Computed values

Calculations on Ga3Ti12Zn (P4/mmm, tetragonal) with DFT-r2SCAN yield a heat of formation of -0.28 eV per atom.
With DFT-r2SCAN, we obtain for Ni14RhZn (Amm2, orthorhombic) a heat of formation of 0.00 eV per atom.
With r2SCAN+U, we obtain for CsNaWF6 (P-31c) a heat of formation of -2.92 eV per atom.
With DFT-r2SCAN, we obtain for Mn2NiAl3 (P4/mmm) a heat of formation of -0.43 eV per atom.
With DFT-r2SCAN, we obtain for Au3Ga5Sc2 (Cmc21, orthorhombic) a heat of formation of -0.56 eV per atom.
Calculations on CdPdPt2O6 (Cmmm) with DFT-r2SCAN yield a heat of formation of -0.85 eV per atom.
Calculations on Sc2CoGe3 (Cm) with DFT-r2SCAN yield a heat of formation of -0.56 eV per atom.
Calculations on InZnZr2 (P4/mmm, tetragonal) with DFT-r2SCAN yield a heat of formation of -0.35 eV per atom.
Calculations on WPt6In (P4/mmm) with DFT-r2SCAN yield a heat of formation of -0.34 eV per atom.
Calculations on CeOs2Si2 (I4/mmm, tetragonal) with DFT-r2SCAN yield a heat of formation of -0.78 eV per atom.
Calculations on Ga2NbNi3 (P4/mmm, tetragonal) with DFT-r2SCAN yield a heat of formation of -0.32 eV per atom.
Calculations on Nb4RuTa3 (P4/mmm, tetragonal) with DFT-r2SCAN yield a heat of formation of -0.12 eV per atom.
Calculations on Al2EuGePt (I4mm, tetragonal) with DFT-r2SCAN yield a heat of formation of -0.94 eV per atom.
Calculations on BaFe2O7Si2 (P21/c, monoclinic) with r2SCAN+U yield a heat of formation of -2.68 eV per atom.
With DFT-r2SCAN, we obtain for CsNdP4O12 (P21) a heat of formation of -2.66 eV per atom.
Calculations on IO12Tm6 (R-3, rhombohedral) with DFT-r2SCAN yield a heat of formation of -3.27 eV per atom.
With DFT-r2SCAN, we obtain for BaCrN4Pu2 (Cmcm, orthorhombic) a heat of formation of -1.24 eV per atom.
Calculations on As3Cu4GeSr2 (P-4m2, tetragonal) with DFT-r2SCAN yield a heat of formation of -0.57 eV per atom.
With DFT-r2SCAN, we obtain for CoN3RbU (P21/m, monoclinic) a heat of formation of -0.77 eV per atom.
Calculations on PPdSe2Y4 (P2/m, monoclinic) with DFT-r2SCAN yield a heat of formation of -1.69 eV per atom.
Calculations on mercury(II) iodide (I41/amd, tetragonal) with r2SCAN+rVV10 yield a heat of formation of -0.33 eV per atom. Experimentally, HgI2 (P42/nmc) has a formation enthalpy of -105.5 kJ/mol, or -0.3645 eV/atom (298 K).
Calculations on BaMg2O7Ru2 (I4/mmm, tetragonal) with DFT-r2SCAN yield a heat of formation of -2.08 eV per atom.
Calculations on Na2NpS4Ti (P2/m, monoclinic) with DFT-r2SCAN yield a heat of formation of -1.72 eV per atom.
With r2SCAN+rVV10, we obtain for Ba3Bi2Mg2Sb2 (C2/m, monoclinic) a heat of formation of -0.99 eV per atom.
Calculations on MgSnSe2 (R-3m) with DFT-r2SCAN yield a heat of formation of -0.88 eV per atom.
Calculations on FePPd5 (P4/mmm, tetragonal) with DFT-r2SCAN yield a heat of formation of -0.38 eV per atom.
With DFT-r2SCAN, we obtain for CuSbSe (Pnma, orthorhombic) a heat of formation of -0.17 eV per atom.
With r2SCAN+rVV10, we obtain for C18H17BrN2O2 (P21, monoclinic) a heat of formation of -0.13 eV per atom.
With DFT-r2SCAN, we obtain for VMn2Fe (F-43m) a heat of formation of -0.01 eV per atom.
Calculations on K3NaZr2Te6 (C2/m) with r2SCAN+rVV10 yield a heat of formation of -1.21 eV per atom.
With DFT-r2SCAN, we obtain for Y2ScRh5B2 (P4/mbm) a heat of formation of -0.89 eV per atom.
With r2SCAN+rVV10, we obtain for Br6GaRbZr (P-31c, trigonal) a heat of formation of -1.44 eV per atom.